Simulation summary

* CdCu₅O₆ (Cm, no. 8): PBEsol net moment 0.1 μB per atom